Y$_5$Sc$_4$Pt$_4$ (I4/m) by DFT (r2SCAN) => elastic constant (C16) -2.5 GPa
Tl$_3$AgMn$_2$Cl$_9$ (P$\bar{3}$m1) by r2SCAN+U+rVV10 => states at the Fermi level 0.13 per eV per atom
C$_{13}$H$_{18}$N$_4$O$_2$S (P$\bar{1}$) by r2SCAN+rVV10 => volume 9.4 Å³/atom
VZn$_2$ (I4/mmm) by DFT (r2SCAN) => colour CIELAB (L*) 80, colour CIELAB (a*) -1, colour CIELAB (b*) 0.00, colour CIELAB (C*) 1
La5Sn13 (Immm) by DFT (r2SCAN) => mean Bader basin volume (La) 24.1 Å³, mean Bader basin volume (Sn) 31.4 Å³
C$_{22}$H$_{20}$N$_2$O$_{18}$U$_2$ (P$\bar{1}$) by r2SCAN+rVV10 => nearest neighbours (H–O) 1.00 Å, nearest neighbours (N–H) 1.02 Å, nearest neighbours (H–C) 1.08 Å, nearest neighbours (C–O) 1.22 Å, nearest neighbours (C–C) 1.38 Å, nearest neighbours (U–O) 1.79 Å
Nb$_2$F$_5$ (Im$\bar{3}$m) by hybrid DFT (HSE06) => calculated least direct gap 1.84 eV
Sr$_2$IrB$_{10}$ (Pbam) by DFT (r2SCAN) => field gradient Vzz (Sr) 3.74 ×10²¹ V/m², field gradient's asymmetry (Sr) 0.08, quadrupole coupling size (Sr) 27.6 MHz, highest NQR line (Sr) 4.59 MHz
RhPt$_6$Al (P4/mmm) by DFT (r2SCAN) => sizes of spin moments (with spin-orbit coupling, Rh) 0.64 μB, sizes of spin moments (with spin-orbit coupling, Pt) 0.14 μB, net spin moment (with spin-orbit coupling) 1.43 μB per formula unit
Ba$_3$SiI$_2$ (Fddd) by r2SCAN+rVV10 => formation energy -1.34 eV/atom
LaCoHf$_2$N$_4$ (Cmcm) by DFT (r2SCAN) => states at the Fermi level 0.23 per eV per atom
BaCu4VO(PO4)4 (P4212) by r2SCAN+U => largest spin moment within a sphere 0.73 μB, best other order less best altermagnet -2.0 meV per magnetic atom
Sc$_2$(TeO$_3$)$_3$ (P2$_1$/c) by DFT (r2SCAN) => mean Bader basin volume (Sc) 8.5 Å³, mean Bader basin volume (Te) 19.4 Å³, mean Bader basin volume (O) 15.2 Å³
PtSnO$_4$ (Cmmm) by DFT (r2SCAN) => volume 11.5 Å³/atom
Rb$_2$Tb$_2$ZrS$_6$ (C2/m) by r2SCAN+rVV10 shifted to the HSE06 gap (remark: 4f levels left out) => onset of direct absorption at 1 per μm 3.44 eV, calculated onset above band gap 0.65 eV, onset of direct absorption at 10 per μm 3.56 eV, direct absorption at 589 nm 0.00 per μm, efficiency of an ideal solar cell 0.5 μm thick by direct absorption 1.4 %
Ca$_2$Cr$_3$O$_8$ (P$\bar{1}$) by r2SCAN+U => electrons per atom (filled shells, Cr 3d) 3.9, band centre from the valence band top (filled shells, Cr 3d) -3.18 eV, electrons per atom (filled shells, O 2p) 5.0, band centre from the valence band top (filled shells, O 2p) -3.20 eV